full-Heusler HfNi$_{2}$Sn(110) surface (Fm$\bar{3}$m), 11.0 Å film | HSE (remark: doubtful: it includes the strain energy of another functional's geometry) | surface energy σ: 1.74 J m-2
Cd2ZnS2Te (P3m1), (11-20) surface, 10.4 Å film | GGA-PBEsol | surface energy σ: 0.18 J m-2
BaIrAs2 (Cmcm), (001) surface, 4.5 Å film | r2SCAN+D3(BJ) | surface energy σ: 0.75 J m-2
Li1 Ni2 Si1(110) surface (Fm$\bar{3}$m), 3.9 Å film | HSE (remark: doubtful: it includes the strain energy of another functional's geometry) | surface energy σ: 1.14 J m-2
NiCu2Al (R3m), (11-20) surface, 6.5 Å film | HSE (remark: doubtful: it includes the strain energy of another functional's geometry) | surface energy σ: 1.50 J m-2
Co3 Ga2 Ge2(100) surface (Immm), 9.7 Å film | MACE-MPA-0 (machine-learned potential) | surface energy σ: 1.08 J m-2
Ag1 B1 Ge1 O4(100) surface (I$\bar{4}$), 4.9 Å film | GGA-PBEsol | surface energy σ: 0.46 J m-2
Au2 Nb2 Rh1(110) surface (Immm), 9.3 Å film | WC (remark: doubtful: it includes the strain energy of another functional's geometry) | surface energy σ: 1.85 J m-2